Computed values

Calculations on the Ge self-interstitial (Ge_i) in germanium (at the measured lattice, charge +1, spin 1/2, about Cs symmetry, nucleus: Ge with 4 Ge at 2.41 to 2.44 Å, 7.33 Å from the atom with the most spin) with DD-PBE0 on HSE06 geometries (remark: this charge is never the stable one; the isotropic part lacks core polarization) yield a ⁷³Ge isotropic HF parameter a of -8.42 MHz and a ⁷³Ge anisotropic hf coupling A_aniso (A∥ = A_iso + 2A_aniso) of -1.38 MHz.